DFT results

SiO$_2$(101) (α-cristobalite, 4.9 single SiOH/nm²), reaction O-H* + MoCl5 → O-MoCl4* + HCl, 1.63 nm² cell
functional: HSE06-D3(BJ)//r2SCAN+rVV10
remark: not checked against measurements
energy change of reaction from isolated reactants to adsorbed products: -1.10 eV
reaction energy including product desorption, relative to the separated reactants: -0.75 eV
product desorption energy: 0.35 eV